With r2SCAN+rVV10, we obtain for a CuInP2S6-type monolayer of CuInP2Se6 (at +1% biaxial strain, uniform polarization reversal at fixed lattice) (remark: not checked against measurements) a switching barrier of 136.56 meV per 10-atom cell.